## rhombohedral CaLuHf$_2$N$_4$ [#166], wavelength: 1240, thickness: 10
r2SCAN results
polarization contrast in reflectance at 1240 nm: 6 points
volume-normalized absorption cross-section of a small spherical particle in water, averaged over λ = 400–700 nm: 4.9 μm² per μm³
volume-normalized absorption cross-section of a small spherical particle in water, averaged over λ = 700–1350 nm: 33.9 μm² per μm³
imaginary part of the interband dielectric function averaged over 800–2500 nm: 6.7

## GdAu3O6 [P-1]
HSE06 results
calculated energy band gap: 2.13 eV

## chalcopyrite MgSnSb$_2$, temperature: 600, bands: hse06, carriers: electrons, doping: 19
perturbation theory (r2SCAN) results
ε$_∞$ used in AMSET: 11.9

## DyNiAl4 [Cmcm]
r2SCAN, from the Fermi surface results
directionally averaged Drude plasma energy: 4.40 eV